Simulation summary

crystal	space group	system	method	remark	result
WMnYKO₆	P2₁	-	hybrid DFT (HSE06)	the magnetic order is undecided	max. atomic moment 4.06 μB; magnetisation μ0M 0.00 T
ordered GaTe₀.₅Se₀.₅	R3m	-	the study of doping limits (r2SCAN+rVV10, against HSE06's band edges)	-	p-type pinning energy relative to the VBM -0.93 eV
MoHoO₄Cl	C2/m	(001) surface plane	DFT (r2SCAN)	-	E_surf 0.3 J/m2
VHfGe	I4/mmm	-	a learned potential, on slabs that it relaxed and DFT didn't	-	area-weighted surface energy of the Wulff shape (MLIP-relaxed slabs, no DFT relaxation) 2.39 J/m2; surface area share of the dominant form in the equilibrium morphology (slabs relaxed by ML potential, not DFT) 48 %; Wulff shape flatness (MLIP-relaxed slabs, no DFT relaxation) 1.01; elongation of the Wulff construction from slabs optimized with a machine learning interatomic potential but not with DFT 1; sphericity Ψ of the Wulff construction from slabs optimized with a machine-learned interatomic potential and not with DFT 0.94